Computed values

Calculations on Ca2Cu3 (P-3m1, no. 164) with DFT (r2SCAN) yield a unit-cell edge length a of 4.112 angstrom, a unit-cell parameter c of 8.086 angstrom, a ρ of 3.797 g/cm^3, an average nearest-neighbor distance ⟨dNN⟩ of 2.578 angstrom and a separation of the closest pair of atoms of 2.419 angstrom. With DFT (r2SCAN), we obtain for Hf substituting for Ti in Ti2InN (P63/mmc) (1 in 16) a unit-cell edge length a of 3.082 angstrom, a unit-cell parameter c of 14.08 angstrom, an avg. dopant–NN distance (3 neighbors) of 2.182 angstrom and a relative change in mean atomic volume of 1.183 %.